First-principles data

[LDA] tetragonal (P42/nmc) Hf0.5Zr0.5O2 with Gd on 12.5% of the cation sites and compensating vacancies on 3.12% of the O sites, clamped to the polar phase's (001) plane at -2% biaxial strain, in its own lowest orientation, one quasi-random Hf14Zr14Gd4O62 cell (remark: the same calculation in r2SCAN+rVV10 missed its lab check; the tetragonal cell is distorted, and is tetragonal only on average; nearer to cubic than to tetragonal): energy relative to the polar orthorhombic Pca2_1 film = -51.0 meV per formula unit
[r²SCAN] amorphous gallium zinc oxide with an atomic Ga:Zn ratio of 1:1, O atom (bonded to 2 Ga and 1 Zn; 2.80 Å from the defect) at an O vacancy (charge +2; the missing O was bonded to 3 Ga; nearest metals Ga at 1.8 Å, Ga at 2.2 Å, Ga at 2.5 Å, Zn at 2.9 Å and Zn at 3.8 Å) (remark: not checked against measurements; a learned potential made the glass; includes a lasting rearrangement of the glass; without the cell's charged background, about 0.2 eV higher per unit of positive charge; with the core hole its sign may differ): O 1s binding energy shift in the initial-state approximation, relative to the O mean in the pristine film = 0.12 eV, defect-induced initial-state shift in the O 1s binding energy of the same atom = 0.35 eV